Simulation summary

cubic BiRhSe [P2₁3, #198], temperature: 600, bands: hse06, carriers: holes, doping: 19 | perturbation theory (r2SCAN) | high-frequency dielectric constant used as input to AMSET: 27.1
orthorhombic BaPdIn₂ [Cmcm, #63] | r2SCAN+rVV10, from the optical spectrum | plasma frequency ω_p of the free electrons: 3.91 eV
hexagonal Ca₃SbBO₃ [P6₃/mmc, #194] | DFT-r2SCAN | total magnetic moment per atom: 0.00 μ_B/atom
tetragonal Y₄P₃S [I4/mmm, #139] | r2SCAN+rVV10 | modulus of elasticity in shear: 68 GPa | Young's modulus (Y): 164 GPa
orthorhombic Ga₅As₃Te₃ [Pmm2, #25], temperature: 300 | DFT-HSE06 (remark: k-mesh untested) | κ_L along the highest-κ_L direction (BTE, HSE06, 300 K): 9.81 W m⁻¹ K⁻¹ | average isotopically pure lattice thermal conductivity at room temperature (BTE, HSE06): 5.79 W m⁻¹ K⁻¹ | BTE-calculated a-axis lattice thermal conductivity κ_L at room temperature at the HSE06 level: 9.81 W m⁻¹ K⁻¹ | phononic thermal conductivity κ_ph parallel to the crystallographic b axis at room temperature from the BTE at the HSE06 level: 3.30 W m⁻¹ K⁻¹ | BTE-predicted c-direction phonon thermal conductivity κ_ph at room temperature in HSE06: 3.80 W m⁻¹ K⁻¹
orthorhombic Sr₂GeSe₂S₂ [Ama2, #40] | DFT-r2SCAN | average volume per atom: 27.2 Å³ per atom
MgHgSeS [P3m1], temperature: 900, bands: hse06, carriers: electrons, doping: 19 | perturbation theory (r2SCAN) | high-frequency dielectric constant used as input to AMSET: 6.2
orthorhombic YPtSn [Pnma, #62] | DFT-r2SCAN | modulus of elasticity in shear: 47 GPa | Young's modulus (Y): 124 GPa
K4TeO4 [P-1] | a photodiode's simulation (drift-diffusion, with HSE06's gap and AMSET on r2SCAN's bands) | photodiode f_3dB: 0.192 GHz | bandwidth × quantum efficiency: 0.19 GHz | J_sat: 13.3 A/cm² | photodiode quantum efficiency (QE) at 213 nm: 100 %
orthorhombic PtAlO₄ [Cmmm, #65] | DFT-r2SCAN | average volume per atom: 9.9 Å³ per atom
monoclinic ScNi₃Si₂ [C2/m, #12] | DFT-r2SCAN | fraction of the positive contribution to thermal expansion canceled by modes with negative Grüneisen parameters at room temperature (r2SCAN): 0.00 % | mean linear thermal expansion coefficient at room temperature within the full quasi-harmonic approximation (r2SCAN): 10.1 ppm/K
orthorhombic Nd₄SbTe₃ [Cmmm, #65] | r2SCAN+rVV10 | minimum plasma energy over polarizations: 4.21 eV | ratio of the second-largest to the largest principal plasma energy: 0.93 | planar-surface α_s: 51 % | plasmonic FOM (−Re ε/Im ε) at 800 nm: 1.31 | R at 800 nm: 57 % | polarised reflectance contrast ΔR at 800 nm: 5 points
monoclinic HfSi₂O₆ [C2/c, #15] | r2SCAN, of the electrons alone, at long wavelengths | optical anisotropy Δn: 0.047 | optical index n: 1.711
CuGa5S8 [P-42m] | DFT-r2SCAN | bulk modulus B: 53 GPa
rocksalt-derived Mg₂NbN₃ [C2/m, #12] | HSEsol | average volume per atom: 10.2 Å³ per atom
orthorhombic Hf₃Sn [Cmcm, #63] | DFT-r2SCAN | total magnetic moment per atom: 0.00 μ_B/atom
monoclinic CsAsCl₄ [P2₁, #4] | r2SCAN+rVV10 | average volume per atom: 31.5 Å³ per atom
orthorhombic HfTi₂Ge [Cmcm, #63] | DFT-r2SCAN | average volume per atom: 17.8 Å³ per atom
MnSb2O4 [P42/mbc] | Boltzmann equation in r2SCAN+U | off-diagonal share of the phonon thermal conductivity at room temperature in an r2SCAN+U BTE calculation: 13.70 % | mean fractional linewidth ⟨Γ/ω⟩ at room temperature from the r2SCAN+U phonon Boltzmann equation: 2.51 %
orthorhombic lithium gallium disulfide [Pna2₁, #33], gap: G0W0, wavelength: 589, thickness: 500 | r2SCAN with independent particles and G0W0's gap | spread in the absorption edge across light polarizations: 0.18 eV | α at λ = 589 nm: 0.00 per μm | theoretical maximum solar cell efficiency for a film 500 nm thick: 0.0 % | electronic contribution to the relative permittivity at the independent-particle level: 4.33 | Abbe number: 26.9
weberite-type calcium pyroantimonate | an optimally tuned hybrid with spin-orbit coupling | theoretical energy band gap: 4.91 eV [measured: band gap 3.9 eV (weberite)]
HfZrCN [R3m] | DFT-r2SCAN | average volume per atom: 12.3 Å³ per atom
orthorhombic SrCuScTe₃ [Cmcm, #63] | a fit to the RPA's screening (on r2SCAN's bands) | inverse screening length: 1.22 Å⁻¹
KWSbO6 [Ima2] | DFT-r2SCAN | modulus of elasticity in shear: 66 GPa | Young's modulus (Y): 162 GPa